Experimentally, LaFeO3 (orthorhombic perovskite, Pnma) has a saturation moment per atom of 0.0088 μB (single crystal, in a saturating field, weak ferromagnetic moment of canted antiferromagnet).
Task: estimate the r²SCAN+rVV10 result for rhombohedral LaFeO₃.
Answer: magnetic moment 0.00 μB/atom

Q: What does r²SCAN give for RbBaPaZrO₆ [P4/nmm]?
A: The magnetic moment is 0.00 μB/atom.

Task: estimate the GGA-PBE result for CaO₂ [P6/mmm].
Answer: magnetic moment 0.00 μB/atom

Q: What does r²SCAN give for BaZn₂Al₂ [I4/mmm]?
A: The magnetic moment is 0.00 μB/atom.